{"compound": "SiO2(101) (α-cristobalite, 4.9 single silanols/nm²)", "system": "band of the antisymmetric C-H stretch of CH3 bonded to Si (6 modes per cell) at the reacting site before the step O-SiMe3* + Si2Cl6 → O-Si(SiCl3)Cl2* + SiMe3Cl (earlier: SiMe3(NMe2) binds at O-H and loses NMe2 as HNMe2; SiCl3 = trichlorosilyl), 1.6 nm² per periodic cell", "method": "PBEsol", "remark": "not checked against measurements; rough, from few k-points", "IR intensity per cell summed over both in-plane directions [km/mol]": 15}
{"compound": "Ru", "space_group": "P63/mmc", "system": "ordered alloy with Nb substituting for 1 of 16 Ru atoms, cell formula Ru15Nb, SG P-6m2, charge 0, tensile axis [0001], other σij = 0", "method": "r²SCAN", "σ_true at 11.1% tensile strain [GPa]": 39.4, "σ_true at 12.5% tensile strain [GPa]": 38.5, "σ_true at 15% tensile strain [GPa]": 37.1}
{"compound": "missing oxygen atom near the interface of o-HfO2(100) on a-Al2O3", "system": "site in the amorphous Al2O3 film, 4.2 Å off interface 1, CN = 3 (Al)", "method": "r²SCAN", "remark": "one site in one model; not converged with the cell's size; a lower structure may be missing; the same calculation in HSE06 missed its lab check", "ε(+2/0) − E_VBM (orthorhombic HfO2) [eV]": 3.03}
{"compound": "a-Si3N4 surface at coverages of 4.3 nm⁻² for NH2 and 4.3 nm⁻² for NH", "system": "etch step (*N)SiF3 + HF(g) → *NH + SiF4(g) (HF breaking the last Si-N back bond; once the site has reacted with 2 HF), scission of the 1.67 Å bond at the Si with starting bonds Si-F 1.58, 1.58, 1.58 Å and Si-N 1.67 Å, in-plane cell area 1.16 nm²", "method": "r²SCAN+rVV10", "remark": "not checked against measurements; its edge-sharing tetrahedra may be unusually reactive; one patch of a glass that a learned potential made; one site of one small amorphous model; the surface is metastable, as it has a lower form", "E(separated products) − E(separated reactants) [eV]": -0.14, "ΔE (separated reactants → adsorbed products) [eV]": -0.52, "desorption energy of the gas-phase product [eV]": 0.38}
{"compound": "In-Ga-O in the amorphous phase (In:Ga at. ratio 1:1)", "system": "O atom (bonded to 1 In and 2 Ga; to 2 In and 2 Ga without the defect; 4.00 Å from the defect) at interstitial H (charge -1; as a hydroxyl; nearest metals Ga at 2.6 Å, In at 2.7 Å, In at 2.9 Å, In at 2.9 Å and Ga at 2.9 Å)", "method": "r²SCAN", "remark": "such values missed their lab check; a learned potential made the glass; metals trap two of the electrons, and in HSE06 such forms are almost never as stable as charge +1", "nuclear quadrupole coupling constant C_Q of ¹⁷O [MHz]": 4.02, "η (EFG)": 0.44}
{"compound": "Si(100)-(2×1), with one Br on each dimer atom", "system": "etch step (*Si)2SiBr2 + HBr(g) → (*Si)SiBr3 + *SiH (HBr breaking the Si-Si back bond; once the site has reacted with 1 Br2), 1.18 nm² cell", "method": "HSE06-D3(BJ)//r²SCAN+rVV10", "remark": "not checked against measurements; includes the strain of a crowded layer; one ligand starts as a bridge to another atom", "ΔE_ads before reaction (negative if bound) [eV]": -0.24}
{"compound": "amorphous GeS2", "system": "reaction S-S + HCl → S-Cl + H-S of one molecule with one S-S bond, at one 2.06 Å bond picked as typical, with the attacked S bonded to 1 S and 1 Ge, and the leaving S to 1 S and 1 Ge at an angle of 95° to the bond", "method": "r²SCAN on r²SCAN+rVV10 geometries", "remark": "the same calculation in r2SCAN+rVV10 missed its lab check on reaction energies; a learned potential made the glass", "ΔEr with respect to the isolated gas molecule and the empty glass host (exothermic if < 0) [eV]": 0.64}
{"compound": "otherwise H-passivated (110) surface of Ge", "system": "band of the bend of GeH bonded to three Ge (2 modes per cell) beside the reacting site before the step SiH2Cl2(g) → SiHCl2* + H* (at two bonded surface atoms (bare Ge and bare Ge)), 1.4 nm² per periodic cell", "method": "PBEsol", "intensity-weighted mean harmonic frequency [1/cm]": 546}
{"compound": "cubic ZnS", "system": "chlorine–silver complex (Cl_S–Ag_Zn), ground-state structure at each charge state q", "method": "HSE06", "remark": "not checked against measurements", "lowest eigenvalue of the elastic dipole tensor in charge state 0 (positive for lattice expansion) [eV]": 5.0, "second-largest principal component of the elastic dipole tensor for charge state 0 (positive if the defect expands the lattice) [eV]": 6.5, "largest principal value of the elastic dipole tensor in charge state 0 (positive for lattice expansion) [eV]": 6.5}
{"compound": "4H-SiC", "space_group": "P63mc", "system": "F on C's site next to vanadium (V, which isn't a vacancy) on Si's site, 4H polytype, charge +2, spin 1, on the hexagonal site of C and the quasi-cubic site of Si, about C1 symmetry", "method": "HSE06", "total net spin on carbon atoms [electrons]": -0.03, "total net spin on fluorine atoms [electrons]": 0.05, "total net spin on silicon atoms [electrons]": 0.08, "total net spin on vanadium atoms [electrons]": 1.91}
{"compound": "GaSb", "space_group": "F-43m", "system": "Be_Ga at the Sb core of the 30° Shockley partial dislocation, Burgers vector 1/6⟨112⟩, line along ⟨110⟩, glide plane (111), core structure: glide set, with its core atoms paired along the line, one defect per 17.3 Å of line", "method": "dielectric-dependent r²SCAN hybrid on r²SCAN geometries", "remark": "the same calculation in r2SCAN missed its lab check in Si; includes the potential of a charged line, which depends on the cell; an electronic state is unsure", "defect–dislocation binding energy for q = -1, positive for attraction [eV]": 0.19}
{"compound": "hydroxylated bixbyite Y2O3(111), with 3.1 bridging OH per nm²", "system": "reaction O-H* + Si2Cl6 → O-Si(SiCl3)Cl2* + HCl (first ligand exchange; SiCl3 = trichlorosilyl), 1.94 nm² cell", "method": "RPBE//r²SCAN+rVV10", "remark": "not checked against measurements", "adsorption energy of the reactant before it reacts (negative values mean binding) [eV]": -0.75, "reaction energy for the lowest-energy site found, between separated reactants and separated products [eV]": -0.22}
{"compound": "amorphous InGaZnO4 with a surface OH density of 6.9 nm⁻²", "system": "band of the rock of CH3 bonded to C (mixed with the C-C stretch of CH3 bonded to C; the 3rd highest in wavenumber of 4 such; 2 modes per cell) at the reacting site before the step O-AlMe(OiPr)* + H2O → O-Al(OH)(OiPr)* + CH4 (earlier: AlMe2(OiPr) monomer binds at O-H and loses Me as CH4), 1.2 nm² per periodic cell", "method": "r²SCAN+rVV10", "remark": "one small patch, and a learned potential made the glass", "relative contribution of the named vibration to the band [%]": 71}
{"compound": "theta-Al2O3", "system": "fluorine–fluorine complex (F_O–F_O), ground-state structure at each charge state q", "method": "r²SCAN", "remark": "not checked against measurements", "relaxation volume ΔV_rel of the -1 charge state, Fermi energy at the valence band edge [Å^3]": 9.1, "charge-state -1 relaxation volume, Fermi level pinned to the conduction band edge [Å^3]": 1.9}
{"compound": "wurtzite BeO", "system": "iron-for-beryllium substitution (Fe_Be)", "method": "DD-RSH-CAM", "shortest Fe–O separation, defect charge +3 [Å]": 1.84, "displacement of Fe from the lattice site in charge state +3 [Å]": 0.03, "shortest Fe–O separation, defect charge +1 [Å]": 1.83, "displacement of Fe from the lattice site in charge state +1 [Å]": 0.05, "shortest Fe–O separation, defect charge 0 [Å]": 1.90, "displacement of Fe from the lattice site in charge state 0 [Å]": 0.05}
{"compound": "thermal ALD of RhSi on Si-terminated MnP-type RhSi(011) (b < a < c) using CpRh(C2H4)2 followed by Si3H8", "system": "doses: 10 Pa for 2 s then 100 Pa for 10 s, with 5 s purges", "method": "a mean-field microkinetic model on r²SCAN+rVV10//rev-vdW-DF2 (worse than guessing on published processes)", "remark": "this model missed its lab check; the model has no sink for the precursor's carbon, so any that stays limits growth; no growth of RhSi; that may be false, as this functional puts deposition too far uphill", "net GPC (Rh, 100 °C) [atoms/nm²]": 0.00, "net GPC (Si, 100 °C) [atoms/nm²]": 0.00}
{"compound": "an extra Ga atom in amorphous Ta75Si25", "system": "relaxed from the largest voids, mean over sites", "method": "r²SCAN", "remark": "not checked against measurements; a learned potential made the glass", "solution energy referenced to bulk Ga [eV]": 0.89}
{"compound": "O_i near the SiO2/GaN interface, both polar faces of GaN", "system": "6.2 Å into the amorphous SiO2 from interface 1, the Ga face, (0001), of GaN against SiO2, bonded to 1 O + 1 Si at charge +1, bonded to 1 Ga + 1 Si at charge -2", "method": "r²SCAN", "remark": "one site in one model; its depth differs with its charge; the same calculation in HSE06 missed its lab check", "effective correlation energy U_eff at charge state 0 [eV]": 0.84, "effective correlation energy U_eff at charge state -1 [eV]": 1.71}
{"compound": "HfO2 (polar orthorhombic Pca2₁) doped with Ba on 6.25% of the cation sublattice and charge-balanced by vacancies on 3.12% of O sites", "system": "polar-phase (111) in-plane lattice, ε∥ = +2%, this phase in its lowest-energy epitaxial orientation, single quasirandom Hf30Ba2O62 supercell", "method": "r²SCAN+rVV10", "cell volume divided by the number of cation sites [Å^3]": 34.30, "⟨δ_polar⟩ of the anions from fluorite sites [Å]": 0.217, "mean of the two in-plane normal stresses (positive in tension) [GPa]": 3.1}
{"compound": "polar orthorhombic (Pca21) HfO2 with La on 3.12% of the cation sites and V on 3.12% of the cation sites", "system": "zero pressure, one Hf30LaVO64 SQS", "method": "r²SCAN+rVV10", "remark": "not checked against measurements", "a lattice parameter [Å]": 5.264, "lattice parameter b [Å]": 5.032, "c-axis lattice constant [Å]": 5.062}
{"compound": "TiTaN2", "space_group": "I41/amd", "system": "O_i migration, migration through the N site with O kicking out its occupant, in the [001] direction of maximum diffusivity, H2O/H2 atmosphere at 1 bar per gas, extrapolated from infinite dilution without compound formation", "method": "PBEsol + harmonic transition-state theory on rescaled r²SCAN geometries and vibrations", "remark": "not checked against measurements; the real crystal is probably full of vacancies, unlike this ideal one; one saddle of the network is mostly a move of host atoms, with an assumed prefactor", "log10 permeability in atoms/(m·s) at 100 °C": -53.3, "log10 permeability in atoms/(m·s) at 400 °C": -20.5, "log10 permeability in atoms/(m·s) at 800 °C": -5.3}
{"compound": "monoclinic HfO2", "space_group": "P21/c", "system": "indium–indium complex (In_Hf–In_Hf), charge -1, spin 1/2, about C1 symmetry, nucleus: O with 2 Hf at 2.01 to 2.04 Å and 1 In at 2.22 Å, 2.74 Å from the atom with the most spin", "method": "PBEsol on HSE06 geometries", "remark": "this charge is never the stable one", "¹⁷O isotropic hyperfine coupling constant [MHz]": -4.59, "anisotropic ¹⁷O hyperfine coupling constant b (A∥ = a + 2b) [MHz]": -13.0, "¹⁷O nuclear quadrupole coupling e²Qq/h [MHz]": 0.74, "Voronoi atomic spin population ρ [electrons]": 0.083}
{"compound": "bare Al(111) surface", "system": "band of the antisymmetric Al-O stretch of O bonded to three Al (the lower in wavenumber of 2 such; one mode per cell) at the reacting site after the step MoO2Cl2 → MoOCl2* + O*, 1.1 nm² per periodic cell", "method": "rev-vdW-DF2", "remark": "not checked against measurements; the product may have lower forms", "IR intensity per cell from the dynamic dipole normal to the surface [km/mol]": 0.0}
{"compound": "aqueous H2O2 with HCl oxidizing the Si-Si bond of the Si native-oxide model cluster SiH(OSiH3)(SiH3)-SiH3", "system": "3 extra explicit H2O, preassociated etchant at 1 mol/L, concerted oxidation", "method": "r²SCAN-D4/SMD//B3LYP-D4", "remark": "this method missed its lab check; the change with temperature is unreliable", "log10 of the per-bond transition state theory rate in s⁻¹ at 80 °C with 1 M preformed etchant complex": -0.6}
{"compound": "polar orthorhombic (Pca21) HfO2 with Ca on 6.25% of the cation sites and compensating vacancies on 3.12% of the O sites", "system": "clamped to the polar phase's (111) plane at 0% biaxial strain, in its own lowest orientation, one quasi-random Hf30Ca2O62 cell", "method": "r²SCAN+rVV10", "ECN of Ca": 5.9, "average bond length lav of Ca [Å]": 2.303, "ECN of Hf": 6.6, "average bond length lav of Hf [Å]": 2.124, "ECN of O": 3.4, "average bond length lav of O [Å]": 2.129}
{"compound": "polar orthorhombic (Pca21) HfO2 with Sr on 3.12% of the cation sites and Mo on 3.12% of the cation sites", "system": "stress-free, one quasi-random Hf30SrMoO64 cell", "method": "HSE06", "remark": "not checked against measurements", "a lattice parameter [Å]": 5.270, "lattice parameter b [Å]": 5.048, "c-axis lattice constant [Å]": 5.080}
{"compound": "amorphous 4:1:1 indium-gallium-zinc oxide", "system": "In atom (bonded to 6 O; 2.75 Å from the defect) at interstitial H (charge -1; as a hydroxyl; nearest metals In at 2.5 Å, In at 2.7 Å, In at 2.8 Å, In at 3.2 Å and In at 3.3 Å)", "method": "r²SCAN", "remark": "not checked against measurements; a learned potential made the glass; metals trap two of the electrons, and in HSE06 such forms are almost never as stable as charge +1; includes a lasting rearrangement of the glass; without the cell's charged background, about 0.2 eV higher per unit of positive charge; with the core hole its sign may differ", "In 1s BE shift (initial state only) vs. mean In BE of the defect-free film [eV]": 0.10, "defect-induced initial-state shift in the In 1s binding energy of the same atom [eV]": 0.02}
{"compound": "gaseous PtH(CH3)2I(CO)", "method": "ωB97X-D3(BJ)", "remark": "a species has a lower, rearranged form", "μ [D]": 4.35}
{"compound": "C interface diffusion at the Rh(111) ∥ Ti(0001) CSL interface", "system": "16:13 coincidence cell, rotation angle 13.9°, Ti strained by 1.6% and 1.6%", "method": "RPBE", "remark": "the same calculation in r2SCAN missed its lab check; an idealized interface; the defect probably lies lower away from the interface", "Em(C_i) along [-101] [eV]": 0.74, "Em(C_i) along [1-21] [eV]": 0.74}
{"compound": "tetragonal SrTiO3", "space_group": "I4/mcm", "system": "molybdenum-for-titanium substitution (Mo_Ti), total magnetization (μB): 2 for q = 0, 3 for q = -1", "method": "HSE06", "remark": "depends on the cell's size; may include a distortion of the host itself", "trap level Et − Ev (0/−) [eV]": 2.94, "trap depth Ec − Et (0/−) [eV]": 0.41}
{"compound": "N diffusion along the coincidence interface between Ru (0001) and the Ti-terminated (111) face of TiN", "system": "periodic interface cell with 16:13 surface cells, 13.9° between the lattices, TiN strain 0.3% × 0.3%", "method": "RPBE", "remark": "the same calculation in r2SCAN missed its lab check; an idealized interface", "relative stability of substitutional N (energy above the lowest-energy N state there) [eV]": 1.69, "relative stability of the N interstitial (energy above the lowest-energy N state there) [eV]": 0.00}
{"compound": "amorphous In-Ga-Zn oxide (In:Ga:Zn = 3:1:1)", "system": "In atom (bonded to 6 O; 3.95 Å from the defect) at an O vacancy (charge 0; the missing O was bonded to 2 In and 1 Ga; nearest metals In at 1.4 Å, Ga at 1.8 Å, In at 2.9 Å, In at 3.3 Å and Zn at 3.5 Å)", "method": "r²SCAN", "remark": "such values missed their lab check, which had only other elements; a learned potential made the glass; includes a lasting rearrangement of the glass", "C_Q (e²qQ/h) of ¹¹⁵In [MHz]": 138, "η (EFG)": 0.20}